Calculated properties

DFT (r2SCAN) predicts that a Zn atom (neighbours O at 1.87, 1.90 and 1.94 Å; nearest metal Ga at 3.12 Å; 3.5 Å from the defect) at interstitial H (charge +1; as a hydroxyl; nearest metals Zn at 2.5 Å, In at 2.7 Å, Ga at 3.2 Å, Ga at 3.4 Å and Zn at 3.5 Å) in InGaZnO$_4$ in a low-density amorphous state at 5.24 g/cm³ (remark: not checked against measurements; a learned potential made the glass; without the cell's charged background, about 0.2 eV higher per unit of positive charge; with the core hole its sign may differ) has a Zn 1s BE shift (initial state only) vs. mean Zn BE of the defect-free film of 0.92 eV and a ΔE$_B$(Zn 1s, initial state) with respect to the same site in the defect-free cell of 1.13 eV.